Computed values

At the r2SCAN+rVV10 level, SiMe3(NMe2) adsorbed on GaN(0001), with NH2 on three in four of the top Ga atoms and NH3 on the rest (adsorbed as the whole molecule, 0.95 per square nanometre) (remark: the slab has an unscreened polarization field) shows a net Bader charge on the adsorbate of 0.00 e and a vacuum level shift on adsorption of -0.25 eV.
At the LAK + Landauer transport level, the Ru-doped Σ13 (510)[001] symmetric tilt grain boundary of bcc Mo (solute in place of Mo, solute density per area 3.95 nm⁻²) (remark: the same calculation in r2SCAN missed its lab check on pure metals' clean boundaries; may not be converged) shows a specific resistance added to the clean boundary's of 0.083 fΩ m², a specific resistance of 0.708 fΩ m², a mean electron reflection probability of 45.8 % and a Landauer conductance per area of 0.6470 ×10¹⁵ S/m².
According to DFT-r2SCAN, moly disilicide in No. 139 (C11b, (110) biaxial tension, in-plane ε1 = ε2, out-of-plane σ3 = 0) has a distance between the Si-Si neighbours that the load stretches most (at 0% biaxial strain) of 2.628 Å, a distance between the Si-Si neighbours that the load stretches most (at 0.8% biaxial strain) of 2.651 Å, a distance between the Si-Si neighbours that the load stretches most (at 2% biaxial strain) of 2.686 Å, a distance between the Si-Si neighbours that the load stretches most (at 4% biaxial strain) of 2.746 Å, a distance between the Si-Si neighbours that the load stretches most (at 6% biaxial strain) of 2.808 Å and a distance between the Si-Si neighbours that the load stretches most (at 8% biaxial strain) of 2.871 Å.
At the DFT-r2SCAN level, an O atom (bonded to 2 Ga and 1 Zn at 1.83 to 2.00 Å) in amorphous InGaZnO₄ generated with a cooling rate of 3 K/ps (defect-free, melt-quenched sample 1) (remark: such values missed their lab check; a learned potential made the glass) shows a quadrupole coupling C_Q of ¹⁷O of 5.13 MHz and a field-gradient asymmetry η of 0.32.
According to DFT-HSE06, chlorine incorporated in place of oxygen in an amorphous oxide of In, Ga and Zn in the atomic ratio 5:1:6 (EF = EC, relative to ½Cl₂ and ½O₂, O site with Zn neighbors at 1.91, 1.93, 1.94 and 1.98 Å in the pristine host) (remark: a learned potential made the glass; not checked against measurements; one site in one model; in a larger cell the conduction band may take its electrons) has a formation energy (charge -1) of 2.92 eV.
According to DFT-PBEsol, intermetallic SrCu₂Sn₂ in No. 12 (r2SCAN-relaxed structure, b < c < a) has a product ρλ of resistivity and mean free path (constant mean free path, from the conductivity's mean over directions) of 15.3 ×10⁻¹⁶ Ω m².
According to HSE06-D3(BJ)//r2SCAN+rVV10, the reaction H2(g) + Cl* → H* + HCl(g) (exchange with a surface group; the two bonds swap partners) at a surface Si atom on Cl-covered Si(001)-2×1, strained by +1.5% in its plane (2.44 nm² cell) (remark: not checked against measurements) has an adsorption energy before reaction (negative if bound) of -0.05 eV, a reaction energy (from the separated reactants to the separated products) of 0.76 eV, a reaction energy (from the separated reactants to the adsorbed products, before desorption) of 0.60 eV and a desorption energy of the gaseous product of 0.15 eV.
According to transition-state theory on RPBE//r2SCAN+rVV10, the reaction C (second layer) + Ge (top layer) → C (top layer) + Ge (second layer) (direct exchange between the top two layers; the two bonded atoms swap places directly, with no adatom or vacancy to help) on chlorine-covered germanium (001) 2×1 surface (2.56 nm² surface cell) (remark: not checked against measurements) has a log10 of the rate constant of crossing the barrier in s⁻¹ (300 °C) of -9.1, a log10 of the rate constant of crossing the barrier in s⁻¹ (400 °C) of -5.8 and a log10 of the rate constant of crossing the barrier in s⁻¹ (500 °C) of -3.3.
According to optB88-vdW//rev-vdW-DF2, the reaction Ru(acac)2(CO)2(g) + 4/3 Al(CH3)3(g) → RuAl(s) + 1/3 Al(acac)(CH3)2(g) + 5/3 CH3CCC(CH3)O(g) + 17/6 CO(g) + 5/2 CH4(g) + 5/6 H2O(g) (acac: acetylacetonate) (remark: this method missed its lab check, putting depositions too far uphill) has an electronic reaction energy of 3.61 eV, a reaction free energy with each gas at 1 bar (200 °C) of -0.85 eV, a reaction free energy with each gas at 1 bar (300 °C) of -1.71 eV and a reaction free energy with each gas at 1 bar (400 °C) of -2.56 eV.
According to scalar-relativistic Hartree-Fock, an isolated system of one neutral chlorine atom and one neutral strontium atom (lowest electronic state obtained, classical binary collision, repulsive part of the potential only, energy in the centre-of-mass frame) (remark: not checked against measurements) has a momentum-transfer cross section (at 100 eV) of 4.39 Å², a momentum-transfer cross section (at 300 eV) of 2.51 Å², a momentum-transfer cross section (at 1000 eV) of 1.18 Å² and a momentum-transfer cross section (at 3000 eV) of 0.563 Å².
According to CCSD(T)//PBE0-D3(BJ), the gas-phase reaction SnMe3(NEt2) → SnMe3 + NEt2 (remark: not checked against measurements) has a bond dissociation enthalpy at 298 K of 273.0 kJ/mol.
According to r2SCAN-D4//PBE0-D3(BJ), the gas-phase reaction In(OMe)3 → InH(OMe)2 + HCHO (remark: not checked against measurements) has a reaction enthalpy at 298 K of 94.2 kJ/mol.
At the r2SCAN+rVV10 level, a polar o-phase (Pca21) Hf₀.₅Zr₀.₅O₂ (011) film with 8 layers of metal ions and vacuum on both sides (polar axis c, Hf and Zr in alternate planes, at -3% biaxial strain, bare, faces named by its polarization as cut) (remark: not checked against measurements; the film left that phase as it relaxed, and what it became depends on the search) shows a mean bond length in cation layer 7 (counted from the polarization's positive face) of 2.125 Å and a mean bond length in cation layer 8 (counted from the polarization's positive face) of 2.097 Å.
At the ωB97M(2)//PBE0-D3(BJ) level, the gas-phase reaction [Sr(OMe)2]2 → 2 Sr(OMe)2 (remark: not checked against measurements) shows a dissociation enthalpy at 298 K of 235.9 kJ/mol.
At the B2GP-PLYP-D3(BJ)//ωB97X-D3(BJ) level, the gas-phase dissociative ionization e⁻ + Si(nPr)Cl3 → Si(nPr)Cl2⁺ + Cl + 2 e⁻ (remark: not checked against measurements) shows a thermochemical threshold energy at 0 K of 11.73 eV.
According to DFT-r2SCAN, an In atom (with a share of the trapped electrons; neighbours O at 2.07, 2.08 and 2.16 Å; nearest metal In at 3.05 Å; 1.76 Å from the defect) at an O vacancy (charge 0; the missing O was bonded to 4 In; nearest metals In at 1.8 Å, In at 2.2 Å, In at 2.9 Å, In at 3.0 Å and In at 3.1 Å) in amorphous In₂O₃ (remark: such values missed their lab check, which had only other elements; a learned potential made the glass; it may ionize in a larger cell; includes a lasting rearrangement of the glass) has a quadrupole coupling C_Q of ¹¹⁵In of 209 MHz and a field-gradient asymmetry η of 0.29.
According to HISS, Os on Si's site in beta-Si3N4 in P63/m (net spin 1 μB at charge -1 and 0 μB at charge -2, in a metastable form at charge -1) (remark: one charge is never the lowest (negative U); the spin is unsure; such values missed their lab check) has an emission width at 0 K (electron capture at charge -1) of 0.51 eV and an emission width at 0 K (hole capture at charge -2) of 0.50 eV.
According to LDA on r2SCAN+rVV10 geometries, the 180° domain wall on (11-20) in wurtzite AgI (the armchair inversion boundary, at -3% biaxial strain across the polar axis) (remark: not checked against measurements; the cell's two walls may interact; a lower form on the path isn't counted) has a wall energy of 8.9 mJ/m² and a barrier for the whole wall to move one step of 58.9 mJ/m².
At the ωB97X-D3(BJ) level, the transition state of the gas-phase reaction MoOF4 + HOSiH2OSiH2OH → Mo(OSiH2OSiH2OH)(OH)F4 (singlet path; path: proton relay through the neighboring OH; second reactant: a molecular model of a pair of neighbouring silanols; surface modeled: silica) shows a H-O distance (shorter breaking bond) of 1.08 Å, a H-O Mayer bond order (shorter breaking bond) of 0.69, a H-O distance (longer breaking bond) of 1.82 Å, a H-O Mayer bond order (longer breaking bond) of 0.07, a Mo-O distance (forming bond) of 1.98 Å and a Mo-O Mayer bond order (forming bond) of 0.69.
At the PBE0-D3(BJ)//ωB97X-D3(BJ) level, the gas-phase dissociative electron attachment e⁻ + GaEt2Cl → GaEtCl + C2H5⁻ (remark: not checked against measurements) shows a thermochemical threshold energy at 0 K of 3.20 eV.
According to RPBE//r2SCAN+rVV10, the reaction SiH2Cl2(g) + H* → SiH2Cl* + HCl(g) (exchange with a surface group; the two bonds swap partners) at a surface Ge atom on Ge(110) surface with H termination (1.36 nm² surface cell) (remark: not checked against measurements) has an adsorption energy before reaction (negative if bound) of 0.15 eV, a reaction energy (from the separated reactants to the separated products) of 0.85 eV, a reaction energy (from the separated reactants to the adsorbed products, before desorption) of 0.90 eV and a desorption energy of the gaseous product of -0.05 eV.
At the DFT-PBEsol level, zinc blende Al0.75Sc0.25N with Hf on 12.5% of the cation sites and compensating vacancies on 4.17% of the cation sites (stress-free, one quasi-random Al28Sc12Hf6N48 cell) (remark: not checked against measurements) shows a lattice constant a of 4.579 Å.
At the r2SCAN+rVV10 level, rs-MgO (16-f.u. supercell, 4 Mg replaced with Be) (0% biaxially strained (001) film modeled by one SQS, P1 space group, pseudocubic axes chosen so that a ≤ b) (remark: not checked against measurements) shows a lattice constant a of 4.143 Å, a lattice constant b of 4.151 Å, a lattice constant c of 4.178 Å, a volume per formula unit of 17.94 Å³ and a largest deviation of a cell angle from 90° of 1.5 degrees.
According to HSE06 on r2SCAN geometries, an O atom (bonded to 1 In and 2 Ga; 3.08 Å from the defect) at an O vacancy (charge 0; the missing O was bonded to 4 Ga; nearest metals Ga at 1.3 Å, Ga at 1.6 Å, Ga at 2.3 Å, Ga at 2.3 Å and Ga at 3.4 Å) in amorphous In-Ga oxide (In:Ga = 1:5) (remark: such values missed their lab check; a learned potential made the glass) has a quadrupole coupling C_Q of ¹⁷O of 2.78 MHz.